[scalar-relativistic ωB97M-V] single gas-phase pair of neutral S and Tc atoms, lowest electronic state found, relative to the separate atoms (remark: not checked against measurements): interaction energy at a separation of 1.2 Å = 39.75 eV, interaction energy at a separation of 1.3 Å = 23.78 eV, interaction energy at a separation of 1.4 Å = 13.23 eV, interaction energy at a separation of 1.5 Å = 6.457 eV, interaction energy at a separation of 1.6 Å = 2.199 eV, interaction energy at a separation of 1.8 Å = -2.258 eV
[scalar-relativistic ωB97M-V] single gas-phase pair of neutral He and Cr atoms, lowest electronic state found, relative to the separate atoms (remark: not checked against measurements): interaction energy at a separation of 2 Å = 0.427 eV, interaction energy at a separation of 2.2 Å = 0.298 eV, interaction energy at a separation of 2.4 Å = 0.213 eV, interaction energy at a separation of 2.6 Å = 0.153 eV, interaction energy at a separation of 2.8 Å = 0.107 eV
[scalar-relativistic r²SCAN] single gas-phase pair of neutral Pt and Hg atoms, lowest electronic state found, relative to the separate atoms (remark: not checked against measurements): interaction energy at a separation of 0.45 Å = 8152.4 eV, interaction energy at a separation of 0.5 Å = 5653.7 eV, interaction energy at a separation of 0.6 Å = 2937.0 eV, interaction energy at a separation of 0.7 Å = 1644.0 eV, interaction energy at a separation of 0.8 Å = 960.2 eV, interaction energy at a separation of 0.9 Å = 580.0 eV
[scalar-relativistic Hartree-Fock] single gas-phase pair of neutral I and Re atoms, lowest electronic state found, relative to the separate atoms (remark: not checked against measurements): interaction energy at a separation of 0.4 Å = 8537.7 eV, interaction energy at a separation of 0.45 Å = 5921.9 eV, interaction energy at a separation of 0.5 Å = 4249.0 eV, interaction energy at a separation of 0.6 Å = 2351.0 eV, interaction energy at a separation of 0.7 Å = 1357.9 eV, interaction energy at a separation of 0.8 Å = 809.8 eV
[scalar-relativistic CCSD(T)] an isolated pair of neutral H and Ti atoms, lowest electronic state found, relative to the separate atoms (remark: not checked against measurements; less sure, as one determinant describes the pair poorly): interaction energy at a separation of 1.3 Å = -0.327 eV
[scalar-relativistic LDA] single gas-phase pair of neutral He and Sn atoms, lowest electronic state found, relative to the separate atoms (remark: not checked against measurements): interaction energy at a separation of 0.35 Å = 602.7 eV, interaction energy at a separation of 0.4 Å = 426.2 eV, interaction energy at a separation of 0.45 Å = 309.8 eV, interaction energy at a separation of 0.5 Å = 231.2 eV, interaction energy at a separation of 0.6 Å = 137.3 eV, interaction energy at a separation of 0.7 Å = 85.75 eV
[scalar-relativistic MP2] an isolated pair of neutral Ne and Sc atoms, lowest electronic state found, relative to the separate atoms (remark: not checked against measurements): interaction energy at a separation of 0.125 Å = 10498.9 eV, interaction energy at a separation of 0.15 Å = 7673.3 eV, interaction energy at a separation of 0.2 Å = 4433.4 eV, interaction energy at a separation of 0.25 Å = 2770.3 eV, interaction energy at a separation of 0.3 Å = 1852.7 eV, interaction energy at a separation of 0.35 Å = 1313.3 eV
[scalar-relativistic PBE0] single gas-phase pair of neutral P and I atoms, lowest electronic state found, relative to the separate atoms (remark: not checked against measurements): interaction energy at a separation of 1.2 Å = 67.84 eV, interaction energy at a separation of 1.3 Å = 45.86 eV, interaction energy at a separation of 1.4 Å = 30.15 eV, interaction energy at a separation of 1.5 Å = 19.07 eV, interaction energy at a separation of 1.6 Å = 11.41 eV, interaction energy at a separation of 1.8 Å = 2.712 eV
[scalar-relativistic MP2] single gas-phase pair of neutral Si and Rh atoms, lowest electronic state found, relative to the separate atoms (remark: not checked against measurements): interaction energy at a separation of 1.8 Å = -4.543 eV
[scalar-relativistic PBE0] single gas-phase pair of neutral Ag and La atoms, lowest electronic state found, relative to the separate atoms (remark: not checked against measurements): interaction energy at a separation of 0.8 Å = 707.1 eV, interaction energy at a separation of 0.9 Å = 440.1 eV, interaction energy at a separation of 1 Å = 272.4 eV, interaction energy at a separation of 1.1 Å = 169.9 eV, interaction energy at a separation of 1.2 Å = 107.6 eV, interaction energy at a separation of 1.3 Å = 69.20 eV
[scalar-relativistic r²SCAN] single gas-phase pair of neutral K and Sc atoms, lowest electronic state found, relative to the separate atoms (remark: not checked against measurements): interaction energy at a separation of 1.1 Å = 62.01 eV, interaction energy at a separation of 1.2 Å = 43.16 eV, interaction energy at a separation of 1.3 Å = 30.35 eV, interaction energy at a separation of 1.4 Å = 21.31 eV, interaction energy at a separation of 1.5 Å = 14.93 eV, interaction energy at a separation of 1.6 Å = 10.44 eV
[scalar-relativistic MP2] single gas-phase pair of neutral Te and Lu atoms, lowest electronic state found, relative to the separate atoms (remark: not checked against measurements): interaction energy at a separation of 1.2 Å = 121.2 eV, interaction energy at a separation of 1.3 Å = 80.50 eV, interaction energy at a separation of 1.4 Å = 53.49 eV, interaction energy at a separation of 1.5 Å = 35.72 eV, interaction energy at a separation of 1.6 Å = 23.35 eV, interaction energy at a separation of 1.8 Å = 8.387 eV
[scalar-relativistic Hartree-Fock] single gas-phase pair of neutral Cu and Kr atoms, lowest electronic state found, relative to the separate atoms (remark: not checked against measurements): interaction energy at a separation of 0.6 Å = 937.6 eV, interaction energy at a separation of 0.7 Å = 545.4 eV, interaction energy at a separation of 0.8 Å = 306.4 eV, interaction energy at a separation of 0.9 Å = 180.1 eV, interaction energy at a separation of 1 Å = 110.7 eV, interaction energy at a separation of 1.1 Å = 70.54 eV
[scalar-relativistic ωB97M-V] single gas-phase pair of neutral F and Rh atoms, lowest electronic state found, relative to the separate atoms (remark: not checked against measurements): interaction energy at a separation of 1.1 Å = 28.85 eV, interaction energy at a separation of 1.2 Å = 15.66 eV, interaction energy at a separation of 1.3 Å = 7.470 eV, interaction energy at a separation of 1.4 Å = 2.288 eV, interaction energy at a separation of 1.5 Å = -0.842 eV, interaction energy at a separation of 1.6 Å = -2.648 eV
[scalar-relativistic ωB97M-V] single gas-phase pair of neutral Ni and Se atoms, lowest electronic state found, relative to the separate atoms (remark: not checked against measurements): interaction energy at a separation of 1.2 Å = 35.32 eV, interaction energy at a separation of 1.3 Å = 20.70 eV, interaction energy at a separation of 1.4 Å = 11.48 eV, interaction energy at a separation of 1.5 Å = 5.629 eV, interaction energy at a separation of 1.6 Å = 1.942 eV, interaction energy at a separation of 1.8 Å = -1.641 eV
[scalar-relativistic PBE0] single gas-phase pair of neutral H and Hg atoms, lowest electronic state found, relative to the separate atoms (remark: not checked against measurements): interaction energy at a separation of 0.07 Å = 8613.6 eV, interaction energy at a separation of 0.1 Å = 4899.8 eV, interaction energy at a separation of 0.125 Å = 3344.0 eV, interaction energy at a separation of 0.15 Å = 2383.9 eV, interaction energy at a separation of 0.2 Å = 1324.4 eV, interaction energy at a separation of 0.25 Å = 813.7 eV
[scalar-relativistic r²SCAN] single gas-phase pair of neutral Zn and Ta atoms, lowest electronic state found, relative to the separate atoms (remark: not checked against measurements): interaction energy at a separation of 0.35 Å = 7719.1 eV, interaction energy at a separation of 0.4 Å = 5197.6 eV, interaction energy at a separation of 0.45 Å = 3629.2 eV, interaction energy at a separation of 0.5 Å = 2603.2 eV, interaction energy at a separation of 0.6 Å = 1389.8 eV, interaction energy at a separation of 0.7 Å = 754.3 eV
[scalar-relativistic CCSD(T)] single gas-phase pair of neutral C and Y atoms, lowest electronic state found, relative to the separate atoms (remark: not checked against measurements): interaction energy at a separation of 0.4 Å = 969.5 eV, interaction energy at a separation of 0.45 Å = 702.3 eV, interaction energy at a separation of 0.5 Å = 521.8 eV, interaction energy at a separation of 0.6 Å = 305.3 eV, interaction energy at a separation of 0.7 Å = 184.4 eV, interaction energy at a separation of 0.8 Å = 110.3 eV
[scalar-relativistic LDA] single gas-phase pair of neutral Si and Sn atoms, lowest electronic state found, relative to the separate atoms (remark: not checked against measurements): interaction energy at a separation of 0.7 Å = 466.5 eV, interaction energy at a separation of 0.8 Å = 282.3 eV, interaction energy at a separation of 0.9 Å = 172.0 eV, interaction energy at a separation of 1 Å = 107.3 eV, interaction energy at a separation of 1.1 Å = 68.65 eV, interaction energy at a separation of 1.2 Å = 44.59 eV
[scalar-relativistic PBE0] single gas-phase pair of neutral Li and Ru atoms, lowest electronic state found, relative to the separate atoms (remark: not checked against measurements): interaction energy at a separation of 0.1 Å = 8969.3 eV, interaction energy at a separation of 0.125 Å = 6180.6 eV, interaction energy at a separation of 0.15 Å = 4471.4 eV, interaction energy at a separation of 0.2 Å = 2617.8 eV, interaction energy at a separation of 0.25 Å = 1700.0 eV, interaction energy at a separation of 0.3 Å = 1158.1 eV
[scalar-relativistic PBE0] an isolated pair of neutral S and Ga atoms, lowest electronic state found, relative to the separate atoms (remark: not checked against measurements): interaction energy at a separation of 0.2 Å = 9365.7 eV, interaction energy at a separation of 0.25 Å = 5835.1 eV, interaction energy at a separation of 0.3 Å = 3771.9 eV, interaction energy at a separation of 0.35 Å = 2537.6 eV, interaction energy at a separation of 0.4 Å = 1780.5 eV, interaction energy at a separation of 0.45 Å = 1298.1 eV
[scalar-relativistic CCSD(T)] single gas-phase pair of neutral P and Co atoms, lowest electronic state found, relative to the separate atoms (remark: not checked against measurements): interaction energy at a separation of 0.2 Å = 7737.7 eV, interaction energy at a separation of 0.25 Å = 4904.0 eV, interaction energy at a separation of 0.3 Å = 3200.2 eV, interaction energy at a separation of 0.35 Å = 2172.4 eV, interaction energy at a separation of 0.4 Å = 1514.9 eV, interaction energy at a separation of 0.45 Å = 1085.2 eV
[scalar-relativistic Hartree-Fock] single gas-phase pair of neutral Co and Rh atoms, lowest electronic state found, relative to the separate atoms (remark: not checked against measurements): interaction energy at a separation of 1.3 Å = 31.39 eV, interaction energy at a separation of 1.4 Å = 21.48 eV, interaction energy at a separation of 1.5 Å = 14.82 eV, interaction energy at a separation of 1.6 Å = 10.08 eV, interaction energy at a separation of 1.8 Å = 4.855 eV, interaction energy at a separation of 2 Å = 2.073 eV
[scalar-relativistic PBE0] single gas-phase pair of neutral V and Rh atoms, lowest electronic state found, relative to the separate atoms (remark: not checked against measurements): interaction energy at a separation of 0.25 Å = 10575.1 eV, interaction energy at a separation of 0.3 Å = 6935.0 eV, interaction energy at a separation of 0.35 Å = 4641.0 eV, interaction energy at a separation of 0.4 Å = 3239.6 eV, interaction energy at a separation of 0.45 Å = 2327.7 eV, interaction energy at a separation of 0.5 Å = 1711.7 eV
[scalar-relativistic ωB97M-V] single gas-phase pair of neutral Zn and Mo atoms, lowest electronic state found, relative to the separate atoms (remark: not checked against measurements): interaction energy at a separation of 2.2 Å = 0.789 eV, interaction energy at a separation of 2.4 Å = 0.088 eV, interaction energy at a separation of 2.6 Å = -0.187 eV
[scalar-relativistic Hartree-Fock] single gas-phase pair of neutral Li and Y atoms, lowest electronic state found, relative to the separate atoms (remark: not checked against measurements): interaction energy at a separation of 2.4 Å = 0.201 eV
[scalar-relativistic r²SCAN] an isolated pair of neutral Cl and Xe atoms, lowest electronic state found, relative to the separate atoms (remark: not checked against measurements): interaction energy at a separation of 1.2 Å = 84.53 eV, interaction energy at a separation of 1.3 Å = 57.66 eV, interaction energy at a separation of 1.4 Å = 39.27 eV, interaction energy at a separation of 1.5 Å = 26.93 eV, interaction energy at a separation of 1.6 Å = 18.63 eV, interaction energy at a separation of 1.8 Å = 8.856 eV
[scalar-relativistic r²SCAN] single gas-phase pair of neutral S and Zn atoms, lowest electronic state found, relative to the separate atoms (remark: not checked against measurements): interaction energy at a separation of 0.2 Å = 9091.4 eV, interaction energy at a separation of 0.25 Å = 5676.9 eV, interaction energy at a separation of 0.3 Å = 3680.7 eV, interaction energy at a separation of 0.35 Å = 2469.2 eV, interaction energy at a separation of 0.4 Å = 1723.4 eV, interaction energy at a separation of 0.45 Å = 1249.6 eV
[scalar-relativistic CCSD(T)] single gas-phase pair of neutral S and Ar atoms, lowest electronic state found, relative to the separate atoms (remark: not checked against measurements): interaction energy at a separation of 1.3 Å = 21.24 eV, interaction energy at a separation of 1.4 Å = 13.63 eV, interaction energy at a separation of 1.5 Å = 8.857 eV, interaction energy at a separation of 1.6 Å = 5.865 eV, interaction energy at a separation of 1.8 Å = 2.842 eV, interaction energy at a separation of 2 Å = 1.713 eV
[scalar-relativistic ωB97M-V] single gas-phase pair of neutral He and Pt atoms, lowest electronic state found, relative to the separate atoms (remark: not checked against measurements; lacks spin-orbit coupling, which matters here): interaction energy at a separation of 0.6 Å = 141.1 eV, interaction energy at a separation of 0.7 Å = 80.61 eV, interaction energy at a separation of 0.8 Å = 47.01 eV, interaction energy at a separation of 0.9 Å = 27.50 eV, interaction energy at a separation of 1 Å = 15.94 eV, interaction energy at a separation of 1.1 Å = 9.099 eV
[scalar-relativistic MP2] single gas-phase pair of neutral Be and Cu atoms, lowest electronic state found, relative to the separate atoms (remark: not checked against measurements): interaction energy at a separation of 0.35 Å = 656.4 eV, interaction energy at a separation of 0.4 Å = 469.9 eV, interaction energy at a separation of 0.45 Å = 346.4 eV, interaction energy at a separation of 0.5 Å = 258.8 eV, interaction energy at a separation of 0.6 Å = 145.6 eV, interaction energy at a separation of 0.7 Å = 82.97 eV
[scalar-relativistic MP2] single gas-phase pair of neutral Be and Al atoms, lowest electronic state found, relative to the separate atoms (remark: not checked against measurements): interaction energy at a separation of 0.6 Å = 107.5 eV, interaction energy at a separation of 0.7 Å = 66.91 eV, interaction energy at a separation of 0.8 Å = 44.33 eV, interaction energy at a separation of 0.9 Å = 30.98 eV, interaction energy at a separation of 1 Å = 22.44 eV, interaction energy at a separation of 1.1 Å = 16.50 eV